First-principles data

[r2SCAN meta-GGA] Cu5Mo (P4/mmm): hyperbolic window width = 0.00 eV, interband ε2 averaged over 800–2500 nm = 47
[r2SCAN meta-GGA] BiPd4Sr (F-43m): n(Pd 4d) per atom summed over filled states = 9.4, centre of gravity of the occupied Pd 4d states with respect to the Fermi energy = -2.67 eV, n(Bi 6s) per atom summed over filled states = 1.9, centre of gravity of the occupied Bi 6s states with respect to the Fermi energy = -11.16 eV, n(Bi 6p) per atom summed over filled states = 3.3, centre of gravity of the occupied Bi 6p states with respect to the Fermi energy = -3.42 eV
[r2SCAN meta-GGA] Al7Ba3Mg2 (R-3m): reflectance at 450 nm = 63 %, reflectance at 550 nm = 63 %, reflectance at 633 nm = 62 %, reflectance at 650 nm = 62 %
[r2SCAN meta-GGA] As2CaPd2 (I4/mmm): lightness (L*) = 75, color coordinate a* = 3, CIELAB b* (+ yellow, − blue) = 6, C*ab = 6
[r2SCAN meta-GGA] CdSn3Sr2Zn4 (P-4m2): interband ε2 averaged over 800–2500 nm = 18
[r²SCAN with spin–orbit coupling] H2S (Pbcm): valence-band spin splitting = 0.00 meV, valence-band spin-splitting coefficient α = 0.00 eV Å, conduction-band spin splitting Δc = 0.00 meV, conduction-band spin-splitting coefficient α = 0.00 eV Å
[r2SCAN meta-GGA] As3Ca9N2 (P-3m1): B0 = 50 GPa
[r2SCAN meta-GGA] RhSnY2 (P2_1/m): elastic stiffness constant C11 = 130 GPa, elastic stiffness constant C12 = 49.9 GPa, elastic stiffness constant C13 = 38.4 GPa, elastic stiffness constant C22 = 117 GPa, elastic stiffness constant C23 = 77.4 GPa, elastic stiffness constant C33 = 109 GPa
[r²SCAN+rVV10] BaYAgS3 (C2/m): me* = 0.47 m_e
[HSE06 hybrid DFT] CeRbSe4 (P4/nbm): theoretical energy gap = 1.5 eV
[r2SCAN meta-GGA] Ce2In8Rh (P4/mmm): magnetic moment per atom = 0.0 μB/atom
[r²SCAN+U] K2Co(SO4)2·6H2O Tutton's salt: Curie–Weiss temperature = 0.043 K
[r²SCAN shifted to the HSE06 gap] Ca2MgO6Te (C2/m): photon energy at which the direct absorption coefficient reaches 1 μm⁻¹ = 5.58 eV, theoretical absorption edge offset above Eg = 0.55 eV, photon energy at which the direct absorption coefficient reaches 10 μm⁻¹ = 5.98 eV, coefficient of direct absorption for 589 nm light = 0.00 per μm, ideal PCE at 0.5 μm absorber thickness (direct transitions only) = 0.0 %
[r2SCAN meta-GGA] Ag6Ba2Ga3 (P-62m): shear modulus = 11.2 GPa, E-modulus = 31.4 GPa, Poisson ratio (ν) = 0.40, volumetric mass density = 7.20 g/cm³, bulk modulus under hydrostatic loading = 50.6 GPa, Ranganathan–Ostoja-Starzewski anisotropy index = 0.47
[r2SCAN meta-GGA] WMn3B4 (Pm) (remark: metallic, and in good metals electrons carry most of the heat): B/G ratio = 1.36, longitudinal elastic wave velocity (vl) = 7.50 km s⁻¹, transverse elastic wave velocity vt = 4.57 km s⁻¹, average speed of sound = 5.05 km s⁻¹, θ_Debye = 722 K, glass limit of κ_lat = 2.1 W m-1 K-1
[r2SCAN meta-GGA] Pd6Ga (R-3m): shortest Pd–Ga bond length = 2.59 Å, nearest-neighbour Pd–Pd distance = 2.61 Å
[r²SCAN+rVV10] C17H13ClO2 (P2_1): hole effective mass at 3° from the a* axis = 2.7 m_e, b-axis hole mass mh,b = 5.0 m_e, hole effective mass mh* at 3° from [001] = 20 m_e
[r²SCAN+rVV10] AsKMn (P4/nmm): elastic stiffness constant C11 = 82.4 GPa, elastic stiffness constant C12 = 5.9 GPa, elastic stiffness constant C13 = 19.0 GPa, elastic stiffness constant C33 = 46.8 GPa, elastic stiffness constant C44 = 14.4 GPa, elastic stiffness constant C66 = 32.1 GPa
[r2SCAN meta-GGA] La2Pt8Sn (Amm2): mean atoms-in-molecules (AIM) basin volume for La = 20.6 Å³, mean atoms-in-molecules (AIM) basin volume for Pt = 19.9 Å³, mean atoms-in-molecules (AIM) basin volume for Sn = 18.1 Å³
[r2SCAN meta-GGA] AuNi3Sc4 (R-3m): lightness (L*) = 65, color coordinate a* = 5, CIELAB b* (+ yellow, − blue) = -1, C*ab = 5
[r2SCAN meta-GGA] B2NaO6RaSc (R-3): effective mass of electrons in the (001) plane = 0.83 m_e, electron mass parallel to the c-axis = 0.82 m_e
[r²SCAN+rVV10] CrSbSe3 (Pnma): mean atoms-in-molecules (AIM) basin volume for Cr = 10.8 Å³, mean atoms-in-molecules (AIM) basin volume for Sb = 23.8 Å³, mean atoms-in-molecules (AIM) basin volume for Se = 27.6 Å³
[r2SCAN meta-GGA] FeMn4Nb (F-43m): heat of formation = 0.1 eV per atom
[r2SCAN meta-GGA] Li2YIn (Fm-3m): imaginary part of the interband dielectric function at 0.5 eV = 22, imaginary part of the interband dielectric function at 0.75 eV = 23, imaginary part of the interband dielectric function at 1 eV = 23, imaginary part of the interband dielectric function at 1.25 eV = 18, imaginary part of the interband dielectric function at 1.5 eV = 16, imaginary part of the interband dielectric function at 2 eV = 14
[r2SCAN meta-GGA] GaPtTi2 (P4/mmm): shortest Ti–Pt bond length = 2.75 Å, shortest Ti–Ga bond length = 2.77 Å
[r²SCAN+rVV10] K8PbTe6 (I-42m): mean atoms-in-molecules (AIM) basin volume for K = 22.6 Å³, mean atoms-in-molecules (AIM) basin volume for Pb = 36.1 Å³, mean atoms-in-molecules (AIM) basin volume for Te = 55.4 Å³
[r2SCAN meta-GGA] CaGaY (P6_3/mmc): real dielectric function ε1(633 nm) = -1.4, ε2 at 633 nm = 20
[r²SCAN+U+rVV10] Br8CsGe2V (P-3): valence-band separation Ev1 − Ev2 within the VBM spin channel = 0.00 eV
[r2SCAN meta-GGA] Ra2LuAmO6 (Fm-3m): magnetic moment per atom = 0.0 μB/atom
[r2SCAN meta-GGA] Sr3Mg4Si4 (Immm): average Sr Bader charge = 1.31 e, average Mg Bader charge = 1.47 e, average Si Bader charge = -2.45 e
[r²SCAN+U+rVV10] Cl8Fe3 (C2/m): average Fe Bader charge = 1.52 e, average Cl Bader charge = -0.57 e
[r2SCAN meta-GGA] YMg2Sn3 (Cmmm): hyperbolic window width = 0.00 eV, interband ε2 averaged over 800–2500 nm = 45